With r2SCAN, we obtain for monoclinic Sc₂CuC₂ (space group C2/m) (-3% uniaxial strain along [001], other dimensions held) a DOS near EF (about ±0.2 eV) of 0.349 states/eV per atom, an E_strain of 6.139 meV/atom and an axial stress under uniaxial loading (tensile positive) of -4.679 GPa.
With GFN1-xTB (tight binding), we obtain for In7P5As2 (space group I-4m2) a Voigt–Reuss–Hill shear modulus of 21.30 GPa, a VRH Young's modulus of 57.43 GPa, an elastic constant C11 of 97.28 GPa, an elastic constant C12 of 39.09 GPa, an elastic constant C13 of 53.13 GPa and an elastic constant C33 of 82.88 GPa.
With GAM, we obtain for monoclinic HfSi₄C₄Sn (space group Cm) (-1.5% biaxial strain in the (001) plane) an E_strain of 5.519 meV/atom and a ⟨σ∥⟩ (tension positive) of -4.198 GPa.
Calculations on orthorhombic ordered CdS₀.₆Te₀.₄ (space group Imm2) with PBEsol yield a computed Eg of 0.2 eV. Experimentally, CdS0.6Te0.4 (alloy) has an optical gap of 1.54 eV (film, direct allowed transition, Tauc plot).